Calculated properties

tetragonal O3SrTi, Co_Ti, charge 0, spin 1/2, about C1 symmetry, nucleus: Ti with 6 O at 1.89 to 2.04 Å, 3.89 Å from the atom with the most spin by PBEsol on HSE06 geometries (remark: not checked against measurements; some of the distortion may be the host's own) -> ⁴⁷Ti quadrupolar coupling constant 7.53 MHz
magnesium oxide (MgO), Ti_Mg-H_i associate, charge 0, spin 1/2, about Cs symmetry, nucleus: Ti with 1 H at 1.62 Å and 6 O at 2.15 to 2.18 Å, part of the defect and with the most spin by r²SCAN on HSE06 geometries (remark: not checked against measurements) -> ⁴⁷Ti quadrupolar coupling constant 43.6 MHz
rutile (O2Ti), Pd_Ti, charge -2, spin 1, about D2h symmetry, nucleus: Ti with 6 O at 1.86 to 2.01 Å, 2.93 Å from the atom with the most spin, mean of 2 alike by PBEsol on HSE06 geometries (remark: not checked against measurements) -> ⁴⁷Ti quadrupolar coupling constant 24.9 MHz
wurtzite AlN (space group P63mc), Li on Al's site next to Ti on Al's site, charge -2, spin 1/2, about Cs symmetry, nucleus: Ti with 4 N at 1.86 to 2.16 Å, part of the defect and with the most spin by r²SCAN on HSE06 geometries (remark: not checked against measurements) -> ⁴⁷Ti quadrupolar coupling constant 26.4 MHz